Calculated properties

BEEF-vdW predicts that Pt6Ga8Ge [R-3, #148] (remark: doubtful: it includes the strain energy of another functional's geometry) has an enthalpy of formation of -0.49 eV atom⁻¹.
r²SCAN+rVV10 gives the FeNb2O6(010) surface [C2/m, #12] (5.6-Å-thick slab) an electron affinity χ of 3.13 eV.
r²SCAN gives the (10-10) surface of Hf2Zr3N4 [P-3m1] (8.3 Å film) a density of states within about 0.2 eV of the Fermi energy of 0.517 states/eV per atom.
vdW-DF3-opt2 gives La2Sb [Pnma, #62] a density of states within about 0.4 eV of the Fermi energy of 1.102 states/eV per atom.
r²SCAN gives Cu5GaAl2 [I4/mmm, #139] an atomic volume of 12.5 Å³/atom.
r²SCAN+D3(BJ)-ATM predicts that Cu_Cd (site 5 of 7) in Cd7Se6Te [R3m, #160] (1 of 21 replaced) (remark: doubtful: it includes the strain energy of another functional's geometry) has a substitution energy E_sub of 1.77 eV.
HSEsol gives MgAg3Ga3 [R-3m, #166] a density of states within about 0.4 eV of the Fermi energy of 0.272 states/eV per atom.
GGA-PBEsol predicts that Zn_Mg in MgLaYAg [P4mm, #99] (1 of 8 replaced) has a density of states within about 0.4 eV of the Fermi energy of 0.974 states/eV per atom.
GGA-PBEsol predicts that Ga_Pd in BaPdCl4 [Pbcn, #60] (1 of 4 replaced) has a total magnetization of the cell of 1 Bohr magnetons and a maximum site-projected spin moment of 0.466 Bohr magnetons.
HSE06 gives Rb5SrK2Zn4Ge4 [P1, #1] (short dopant–dopant distance) (remark: doubtful) a total magnetization of the cell of 2 Bohr magnetons.
GGA-PBEsol predicts that the (11-20) surface of Ba2N [R-3m] (7.9 Å film) has a density of states within about 0.2 eV of the Fermi energy of 0.382 states/eV per atom.
GGA-PBEsol predicts that Al_Zn in Mg3Zn2 [C2/m, #12] (1 of 12 replaced) has a substitution energy E_sub of 0.30 eV.
GGA-PBEsol predicts that the (10-10) surface of SrMg2Ag2Sn2 [R-3m] (5.4 Å film) has a surface energy per unit area of 0.83 J/m².
WC gives LuB2C [Pbam, #55] a density of states within about 0.4 eV of the Fermi energy of 0.187 states/eV per atom.
HISS predicts that the NbW2Mo(010) surface [Immm, #71] (4.5-Å-thick slab) (remark: doubtful: it includes the strain energy of another functional's geometry) has a surface energy per unit area of 3.52 J/m².
GGA-PBEsol predicts that Bi substituting for Sb in Ca2ScSbO6 [P21/c] (1 in 4) has a calculated widest band gap in the vicinity of the Fermi level of 2.558 eV and a calculated occupied-unoccupied gap of 2.558 eV.
PBEsol+SOC gives Mg2LaNbN4 [Pmn21] a calculated widest band gap in the vicinity of the Fermi level of 2.325 eV and a calculated occupied-unoccupied gap of 2.325 eV.
HSE06 gives Ag_i^{0} in Ba5Ag2Sn [Fmmm, #69] (32-atom supercell) a density of states within about 0.4 eV of the Fermi energy of 0.733 states/eV per atom.
PET-OMAD-S (machine-learned potential) gives the MoPd2Si3(110) surface [Pmc2_1, #26] (9.6-Å-thick slab) a surface energy per unit area of 2.01 J/m².
PET-OMAD-S (machine-learned potential) predicts that Te_Se in Pd5HgSe [P4/mmm, #123] (1 of 4 replaced) has a substitution energy E_sub of 0.11 eV.
WC predicts that V_Ag^{0} (next to 2 Zn) in Ca2Ag5Zn2 [P4/mmm, #123] (36-atom supercell) has a density of states within about 0.4 eV of the Fermi energy of 0.395 states/eV per atom.
r²SCAN predicts that V_Fe^{0} in BaFe2F8 [C2, #5] (33-atom simulation cell, with respect to the elemental phases) (remark: doubtful: the cell isn't fully relaxed) has an E_f of 10.04 eV.
HSE06@PBE predicts that an ultrathin sheet of As4S3Te3 (remark: doubtful) has an electron affinity χ of 4.79 eV.
r²SCAN predicts that an ultrathin sheet of plumboselite (Pb3SeO5) (1 ML) has an electron affinity χ of 2.12 eV.
MACE-MPA-0 (machine-learned potential) gives YSc3Al2N6 [Cm, #8] a bulk modulus B of 156 GPa.
r²SCAN+D3(BJ)-ATM predicts that the SrRhAuGa2(110) surface [P4/nmm, #129] (4.4-Å-thick slab) has a surface energy per unit area of 1.24 J/m².
r²SCAN predicts that Au2ZnGa2 [P-3m1, #164] has a calculated band gap Eg of 0.00 eV.
rev-vdW-DF2 predicts that ZnPI [P2_1/m, #11] (remark: doubtful) has a lattice parameter c of 10.68 Å.
r²SCAN+rVV10 predicts that V_Mn^{0} in a sheet of MnAsSe4 (36-atom supercell) has a density of states within about 0.4 eV of the Fermi energy of 0.432 states/eV per atom, a degree of spin polarisation around EF of 9.98 %, a total magnetization of the cell of 10.99 Bohr magnetons and a maximum site-projected spin moment of 3.171 Bohr magnetons.
r²SCAN+SOC predicts that the Sr2PtZn(100) surface [P2_1/m, #11] (11.5-Å-thick slab) has a surface energy per unit area of 0.56 J/m².
PET-OMAD-S (machine-learned potential) gives Cu_Ga^{0} in AuCu5Ga2 [I4/mmm, #139] (32-atom simulation cell, with respect to the elemental phases) an E_f of 0.33 eV.
r²SCAN+rVV10 predicts that Co_Fe in Rb3FeO3 [C2/m, #12] (1 of 6 replaced) has a total magnetization of the cell of 1 Bohr magnetons and a maximum site-projected spin moment of 3.715 Bohr magnetons.